Calculated properties

r²SCAN+rVV10 run on orthorhombic zirconium cobalt germanide ZrCoGe (space group No. 62), (010)-oriented surface, slab thickness = 5.8 Å finished: density of states N(E) averaged over approximately EF ± 0.2 eV = 0.649 states/eV per atom
r2SCAN meta-GGA run on rhombohedral intermetallic CoNi₃ (space group No. 166), (101̄0)-oriented surface, slab thickness = 4.9 Å finished: density of states N(E) averaged over approximately EF ± 0.2 eV = 1.032 states/eV per atom, spin polarization around the Fermi energy = -69.57 %, maximum local spin moment = 2.068 μB